- C on Si's site near the interface of SiO2 on 4H-SiC(11-20), 2.0 Å into the amorphous SiO2 from interface 2, at a site bonded to 1 C + 3 O: HSE06 (remark: one site in one model; one charge is only metastable; not converged with the cell's size; this method missed its lab check) thermodynamic charge-state transition energy (0/-2) measured from the valence band top of 4H-SiC 3.20 eV, (0/-2) level below EC of 4H-SiC -0.07 eV, ε(0/-2) − E_VBM, a-SiO₂ 5.35 eV, (0/-2) charge transition level below the CBM of amorphous SiO₂ 2.12 eV